capacitor at V = 0 (film: wurtzite Al0.67Sc0.33N (0001), both electrodes: TiN (111) with Ti termination), 8 cation planes thick, ordered alloy with zigzag chains of the rarer cation, rock-salt TiN strained to fit the film, abrupt single-domain model, with Al in place of all the outermost cations at its top interface, polarized toward the top interface / r2SCAN+rVV10 (remark: the same calculation in HSE06 missed its lab check; the electrode is strained by up to 5.6%) / electron barrier Φe at the interface with negative bound polarization charge: 0.60 eV / electron injection barrier at the electrode to which the polarization points: 1.71 eV / p-type Schottky barrier with polarisation pointing away from the interface: 2.73 eV / p-type Schottky barrier with polarisation pointing towards the interface: 1.62 eV
extra O atom at an interstitial site near the amorphous HfO2/amorphous InGaZn4O7 interface, 4.3 Å into the amorphous HfO2 from interface 1, bonded to 2 Hf + 1 O at charge +2, bonded to 3 Hf at charge -2 / DFT-HSE06 (remark: one site in one model; not converged with the cell's size; this method missed its lab check) / (0/-2) charge transition level above the a-InGaZn4O7 VBM: 2.03 eV / thermodynamic transition level (0/-2), energy below the conduction band minimum of amorphous InGaZn4O7: 0.45 eV
thermal ALD of CoSi2 on Si-terminated CoSi2(111) using Co(acac)3 followed by SiCl4 and then H2, doses: 10 Pa for 2 s then 100 Pa for 10 s then 100 Pa for 10 s, with 5 s purges, acac: acetylacetonate / a mean-field microkinetic model on optB88-vdW//rev-vdW-DF2 (worse than guessing on published processes) (remark: this model missed its lab check; growth from the precursor alone may be false; the model has no sink for the precursor's carbon, so any that stays limits growth; no growth of CoSi2, with solid SiO2 favoured; that may be false, as this functional puts deposition too far uphill) / net Co growth per cycle at 200 °C: 0.00 atoms/nm² / net Si growth per cycle at 200 °C: 0.00 atoms/nm² / net Co growth per cycle at 400 °C: 0.031 atoms/nm² / net Si growth per cycle at 400 °C: 0.031 atoms/nm²
Mo(NH3)P(PF3)2* decomposition to Mo(NH3)(PF3)2* + P* over Mo/N-terminated β-Mo2N(001) / harmonic transition-state theory on optB88-vdW//rev-vdW-DF2 (remark: the same calculation in rev-vdW-DF2 missed its lab check on barriers; only an estimate, as no saddle converged) / 200 °C forward rate constant, log10(k/s⁻¹): 10.1 / 300 °C forward rate constant, log10(k/s⁻¹): 10.4 / 400 °C forward rate constant, log10(k/s⁻¹): 10.7 / log10(k_rev/s⁻¹) at 300 °C, per site at unit coverages: 11.5